Computed values

When CaY3Ru2 in P4/mmm is calculated with r²SCAN, the number of electrons outside the atoms per formula unit is 0.48.
When orthorhombic CaPdAg in Imma, #74 is calculated with r²SCAN, the volume-normalised absorption cross-section of a small spherical particle in water over 400–700 nm is 25 μm²/μm³ and the volume-normalised absorption cross-section of a small spherical particle in water over 700–1350 nm is 5.4 μm²/μm³.
When tetragonal MgNiPdZn in I-4m2, #119 is calculated with r²SCAN, the ρλ figure of merit along the worst transport axis is 16.1 ×10⁻¹⁶ Ω m².
When monoclinic CrVTe4 in C2/m, #12 is calculated with r2SCAN+rVV10, the plasma energy is 3.22 eV, the rms Fermi velocity ⟨v_F²⟩^(1/2) is 5.04 ×10⁵ m/s, the ρλ is 26.3 ×10⁻¹⁶ Ω m², the minimum plasma frequency is 2.46 eV, the ħω_p (max) is 3.72 eV and the ρλ along the most favorable axis is 18.8 ×10⁻¹⁶ Ω m².